First-principles data

extra H atom at an interstitial site near the amorphous HfO2/amorphous Al2O3 interface, host a-Al2O3, depth from interface 2: 1.4 Å, bonded neighbors: 1 O at q = +1, 2 Hf at q = -1 by DFT-HSE06 (remark: one site in one model; not converged with the cell's size; its depth differs with its charge; this method missed its lab check; includes rebonding) => ΔQ = (Σ mi ΔR_i²)^½ between charge states +1 and -1 15.5 amu^½ Å